DFT results

trigonal SnO2 in P3_121, no. 152, Ga_Sn, 11.1% Ga-doped | HSE06 | calculated widest band gap in the vicinity of the Fermi level 2.444 eV | calculated energy gap between occupied and unoccupied states 0.589 eV | total spin moment ms of the cell 1 μ_B | largest single-site spin moment (m_max) 0.317 μ_B; vs observed: SnO2 (P42/mnm): band gap 3.5 eV (n-type electrode)
tetragonal Al2AsP in P-4m2, no. 115 | rSCAN | calculated widest band gap in the vicinity of the Fermi level 1.597 eV | calculated energy gap between occupied and unoccupied states 1.597 eV